Simulation summary

LiTi3O6 (space group Cm); Meep, on r2SCAN; extinction ratio of the wire-grid polariser at a wavelength of 365 nm 1.8 dB; transmission of the wire grid at 365 nm 94 %
SrCu3O4 (space group Cmmm); r2SCAN+U; bulk modulus 99 GPa